DFT results

When gaseous TaCl4(Me-amd)⁻ (doublet, anion of: tetrachloro(N,N'-dimethylacetamidinato)tantalum) is calculated with ωB97X-D3(BJ), the Ta partial atomic charge (Hirshfeld) is 0.46 e, the lowest Hirshfeld (stockholder) charge at any one chlorine centre is -0.36 e, the maximum Hirshfeld atomic charge q_max(Cl) is -0.28 e, the Hirshfeld charge on the N,N'-dimethylacetamidinato ligand is -0.20 e, the Hirshfeld spin population on the Ta atom is 0.75 and the lowest Hirshfeld spin population on a single Cl atom is 0.02.